Crystal; Symmetry; System; Theory; Remark; Result
Pt(111) (clean surface); -; "Si atom (in Cl3Si; bonded to 3 Cl, and to Pt of the surface) of the adsorbed product of the step SiCl4 → SiCl3* + Cl*, areal coverage of 0.94 per square nanometer"; RPBE ΔSCF on r²SCAN+rVV10 geometries; "not checked against measurements; the program warned about the relaxation's electronic state; the product may have lower forms"; shift in Si 2p3/2 core ionisation energy (binding energy plus adsorbate-free surface work function) relative to silicon attached to 4 Cl in SiCl4 gas -3.04 eV
SiO2(101) (α-cristobalite, single SiOH: 4.9 nm⁻²); -; "surface O atom (bonded to Si, and to Sb of the adsorbate; 0.3 Å below the adsorbate-free surface's top heavy atom) beside the adsorbed product of the step O-H* + Sb(OEt)3 → O-Sb(OEt)2* + EtOH, areal coverage of 0.61 per square nanometer"; r²SCAN ΔSCF on r²SCAN+rVV10 geometries; "its lab check passed, but had no case like this; the product may have lower forms; less sure, as electrons probably drifted into a level that the hole pulls down"; "binding energy E_b of the oxygen 1s level with respect to the vacuum level of the surface without adsorbates (calibrated to one measured line) 537.01 eV; XPS chemical shift of O 1s from the substrate component -0.96 eV; core-hole screening contribution to the O 1s BE shift relative to the substrate signal -0.63 eV"
Al substituting for Si at the Σ9 (221)[1-10] symmetric tilt grain boundary of fluorite CoSi2; -; GB solute coverage = 2.36 atoms nm⁻²; r2SCAN; -; "nearest-neighbour Al–Co spacing (minimum) 2.42 Å; nearest-neighbour Al–Si spacing (minimum) 2.65 Å; Bader partial charge on the Al solute 2.09 e; extra boundary-normal displacement of the grains compared with the clean boundary (positive = expansion) 0.06 Å"
alpha-Ga2O3; R-3c; Re on Ga's site; HSE06; -; "nearest-neighbour Re–O distance, charge state +1 1.99 Å; rhenium displacement from the lattice site in the +1 charge state 0.09 Å"
otherwise H-passivated Ge(001)-2×1 surface; -; "reaction PH2* + H* → PH* + H2(g) (elimination from an adsorbed fragment; the group's H leaves with the other site's H) at the two atoms of one dimer (Ge-PH2 and Ge-H), 2.56 nm² slab cell"; HSE06-D3(BJ)//r²SCAN+rVV10; "not checked against measurements; the path's product lies well above the lowest"; "ΔE_rxn (separated products) 2.13 eV; surface reaction energy excluding product desorption 2.07 eV; E_des of the gaseous product 0.05 eV"
germanium telluride (GeTe); R3m; polar rhombohedral structure, in compression along [10-10], other stresses relaxed; r2SCAN; -; "minimum phonon frequency over q-points commensurate with a small supercell at a compressive strain of 6% (excluding acoustic modes at Γ, imaginary given as negative) 0.99 THz; minimum phonon frequency over q-points commensurate with a small supercell at a compressive strain of 8% (excluding acoustic modes at Γ, imaginary given as negative) 0.53 THz"
bixbyite In2O3; Ia-3; C on O's site next to interstitial H, net spin 1 μB at charge 0 and 0 μB at charge -1; r²SCAN + one-dimensional multiphonon theory with HSE06 coupling; "one charge is never the lowest (negative U); the carrier changes its orbital on the way; the host also self-traps holes; from an extrapolated curve; other routes probably dominate; such values missed their lab check badly, and real capture can be far faster"; σ_p (direct multiphonon, 300 K, q = -1) 3.5e-15 cm²
Zn4SeS3; P-43m; Zn-site Rh, ordered alloy; HSE06; -; photoluminescence linewidth at room temperature for recombination of a valence-band hole with the defect in charge state -1 0.36 eV